{"formula": "CuAl2S3Br", "sg": "Cm", "xc": "r2SCAN meta-GGA", "mean atomic volume [Å³/atom]": 21.5}